DFT results

GaCd$_{2}$LiTe$_{4}$ in I$\bar{4}$2m, no. 121 was studied in DFT (PBEsol), where its theoretical density equals 5.324 g/cm³, its average nearest-neighbor distance equals 2.685 Å, its a-axis length equals 6.408 Å, its cell parameter along the c axis equals 12.33 Å and its average distance d$_{avg}$ from Cd to the 4 nearest atoms equals 2.797 Å. Within r²SCAN+D3(BJ), a freestanding sheet of Ga$_{2}$In$_{2}$S$_{3}$Se in Cm, no. 8 (1-layer-thick film) (remark: doubtful) is found to have an EA of 4.09 eV. Within DFT (r2SCAN), InAl$_{3}$Rh$_{2}$Ir$_{2}$Fe$_{4}$Hf$_{4}$ in Fmm2, no. 42 is found to have a ΔH$_{mix}$ relative to Hf$_{2}$Fe$_{2}$IrRhAl$_{2}$ (P$\bar{4}$m2) and Hf$_{2}$Fe$_{2}$IrRhIn$_{2}$ (P$\bar{4}$m2) of 5.270 meV per atom. Within PBEsol+D3, SnAu$_{2}$Ba in R$\bar{3}$m, no. 166 (remark: doubtful: it includes the strain energy of another functional's geometry) is found to have a formation energy per atom of -0.50 eV atom⁻¹. Within DFT (PBEsol), a neutral Ta-on-Mg antisite in Ta$_{3}$TiMg$_{3}$N$_{8}$ in R$\bar{3}$m, no. 166 (periodic cell with 30 atoms) (remark: doubtful: the average over energy may be far from the value at the Fermi level itself, and can even change the other way) is found to have an electronic density of states near the Fermi level (within about 0.4 eV) of 0.215 states/eV per atom. Within MACE-MPA-0 (machine-learned potential), a Zn$_{3}$NiRh$_{2}$(10$\bar{1}$0) slab in P$\bar{3}$m1, no. 164 (slab thickness = 10.8 Å) is found to have a surface energy γ of 1.76 J m⁻². AlCdSbS in R3m, no. 160 was studied in hybrid DFT (HSE06), where its computed E$_{gap}$ equals 1.02 eV. Within DFT (PBEsol), the (11-20) surface of RbLiHgF6 in P312 (10.8 Å film) (remark: doubtful: the reference from which the result counts may be unsound) is found to have a surface energy γ of 0.12 J m⁻².